Simulation summary

intermetallic PuIn₃ in P4/mmm, tetragonal, +2.4% equibiaxial strain in (001) | r²SCAN (remark: not the ground state) | density of states within about 0.4 eV of the Fermi energy: 0.930 states/eV per atom | largest single-site spin moment (m_max): 5.227 μ_B
intermetallic V₄Pd₄AgAu₃ in C2, monoclinic | GGA-PBEsol (remark: doubtful) | density of states within about 0.4 eV of the Fermi energy: 0.797 states/eV per atom | largest single-site spin moment (m_max): 0.753 μ_B
intermetallic Pu₃Al in P4mm, tetragonal, +1.2% equibiaxial strain in (001) | GAM | density of states within about 0.4 eV of the Fermi energy: 2.426 states/eV per atom | largest single-site spin moment (m_max): 4.913 μ_B
Ti₈SiGeC₄S₂ in Imm2, orthorhombic, P = 8 GPa | WC | density of states within about 0.4 eV of the Fermi energy: 0.343 states/eV per atom
ZrPt5Co2 in I4/mmm, no spin | HSE06 | density of states within about 0.4 eV of the Fermi energy: 0.507 states/eV per atom | total energy with respect to the ferromagnetically initialised solution: 2038 meV per Co atom
intermetallic Pt₅Ga₃ in Pbam, orthorhombic | r²SCAN | density of states within about 0.4 eV of the Fermi energy: 0.279 states/eV per atom | shear modulus (VRH average): 49.93 GPa | E_Hill: 138.4 GPa | Poisson's ratio νH in the Hill approximation: 0.386 | aggregate compressional wave velocity VP: 4.035 km s⁻¹ | vt (polycrystal): 1.738 km s⁻¹
intermetallic Fe₃InSn₂ in P6/mmm, hexagonal, P = 16 GPa | GGA-PBEsol | density of states within about 0.4 eV of the Fermi energy: 0.565 states/eV per atom | largest single-site spin moment (m_max): 1.669 μ_B
CoPd2IrGe8 in C2 | GGA-PBEsol | density of states within about 0.4 eV of the Fermi energy: 0.315 states/eV per atom
intermetallic TiNbAl₆ in Cmme, orthorhombic, P = 8 GPa | r2SCAN-L | density of states within about 0.4 eV of the Fermi energy: 0.294 states/eV per atom
nickel aluminum phosphide Ni₁₂AlP₃ in P4/mmm, tetragonal | optB88-vdW | density of states within about 0.4 eV of the Fermi energy: 0.758 states/eV per atom
Ti4Nb4Ta4CoCu3 in P-43m | HSE06 (remark: doubtful: the cells may be in different spin or electronic states, so their differences needn't come from the stated change) | density of states within about 0.4 eV of the Fermi energy: 0.710 states/eV per atom | near-EF spin polarization: 7.32 %
tantalum platinum silicide TaPtSi in Pnma, orthorhombic | WC | density of states within about 0.4 eV of the Fermi energy: 0.522 states/eV per atom
ZrPtSb in Pnma | LDA | density of states within about 0.4 eV of the Fermi energy: 0.582 states/eV per atom
indium gallium arsenide InGaAs₂ in Fd3̄m, cubic | HSE06 | density of states within about 0.4 eV of the Fermi energy: 0.442 states/eV per atom
Ba8Cu3Au3Zn2 in P1 | HSEsol | density of states within about 0.4 eV of the Fermi energy: 0.627 states/eV per atom
Sc4CSeS2 in Cmme | LDA | density of states within about 0.4 eV of the Fermi energy: 0.376 states/eV per atom